Computed values

Q: What does r2SCAN give for hexagonal chromium dinitride [P63/mmc, no. 194]?
A: The distance to the convex hull is 235 meV per atom, the cohesive energy of the solid is 4.70 eV atom⁻¹ and the crystal density is 5.69 g/cm^3.